Calculated properties

AcGaAlH (P3m1), temperature: 300, bands: hse06, carriers: holes, doping: 19
functional: AMSET without the carriers' screening of phonons (r2SCAN's bands fitted to HSE06's, with spin-orbit coupling)
hole mobility at 300 K (AMSET): 2542 cm²/(V s)
μ$_{h}$ (AMSET, 300 K, second-best axis): 3358 cm²/(V s)
POP share of the total hole scattering rate at 300 K (pure crystal): 86 %
1/τ$_{POP}$ (holes, pure crystal, 300 K): 4.2 per ps
AMSET-calculated mobility at 300 K for a hole concentration of 10¹⁹ cm⁻³: 895 cm²/(V s)
σ (p = 10¹⁹ cm⁻³, 300 K, AMSET): 1434 S/cm

BaPb$_{3}$Ti$_{4}$O$_{12}$ (I4mm), temperature: 300, bands: hse06, carriers: holes, doping: 19
functional: AMSET (r2SCAN's bands fitted to HSE06's, with spin-orbit coupling)
hole mobility at 300 K (AMSET): 41 cm²/(V s)
μ$_{h}$ (AMSET, 300 K, second-best axis): 50 cm²/(V s)
POP share of the total hole scattering rate at 300 K (pure crystal): 66 %
1/τ$_{POP}$ (holes, pure crystal, 300 K): 44.4 per ps
AMSET-calculated mobility at 300 K for a hole concentration of 10¹⁹ cm⁻³: 62 cm²/(V s)
σ (p = 10¹⁹ cm⁻³, 300 K, AMSET): 100 S/cm

HgBeGeSe4 (I-4)
functional: AMSET in r2SCAN with spin-orbit coupling
hole mobility at 300 K (AMSET): 56 cm²/(V s)
p-type PF_max (AMSET, 300 K): 6.4 μW/(cm K²)
thermoelectric power from AMSET for 10¹⁹ holes/cm³ at 300 K: 183 μV K⁻¹

caesium bismuth bromide (Cs$_{3}$Bi$_{2}$Br$_{9}$) (P$\bar{3}$m1), temperature: 300, bands: hse06, carriers: holes, doping: 19
functional: AMSET (r2SCAN's bands fitted to HSE06's, with spin-orbit coupling)
hole mobility at 300 K (AMSET): 3 cm²/(V s)
μ$_{h}$ (AMSET, 300 K, second-best axis): 2 cm²/(V s)
POP share of the total hole scattering rate at 300 K (pure crystal): 98 %
1/τ$_{POP}$ (holes, pure crystal, 300 K): 513.6 per ps
AMSET-calculated mobility at 300 K for a hole concentration of 10¹⁹ cm⁻³: 7 cm²/(V s)
σ (p = 10¹⁹ cm⁻³, 300 K, AMSET): 11 S/cm

CsCuO2 (Cmcm)
functional: AMSET (r2SCAN's bands fitted to HSE06's, with spin-orbit coupling)
hole mobility at 300 K (AMSET): 1 cm²/(V s)
thermoelectric power from AMSET for 10¹⁹ holes/cm³ at 300 K: 517 μV K⁻¹
σ (p = 10¹⁹ cm⁻³, 300 K, AMSET): 2 S/cm
μ$_{h}$ (AMSET, 300 K, second-best axis): 1 cm²/(V s)
AMSET-calculated mobility at 300 K for a hole concentration of 10¹⁹ cm⁻³: 2 cm²/(V s)
1/τ$_{POP}$ (holes, pure crystal, 300 K): 582.5 per ps

InGa$_{2}$AsTe$_{3}$ (Cm), temperature: 300, bands: hse06, carriers: holes, doping: 19
functional: AMSET without the carriers' screening of phonons (r2SCAN's bands fitted to HSE06's, with spin-orbit coupling)
hole mobility at 300 K (AMSET): 151 cm²/(V s)
μ$_{h}$ (AMSET, 300 K, second-best axis): 119 cm²/(V s)
POP share of the total hole scattering rate at 300 K (pure crystal): 92 %
1/τ$_{POP}$ (holes, pure crystal, 300 K): 28.2 per ps
AMSET-calculated mobility at 300 K for a hole concentration of 10¹⁹ cm⁻³: 78 cm²/(V s)
σ (p = 10¹⁹ cm⁻³, 300 K, AMSET): 125 S/cm

KHoS2 (P63/mmc), temperature: 300, carriers: holes, doping: 19
functional: AMSET in r2SCAN with spin-orbit coupling
hole mobility at 300 K (AMSET): 14 cm²/(V s)
thermoelectric power from AMSET for 10¹⁹ holes/cm³ at 300 K: 332 μV K⁻¹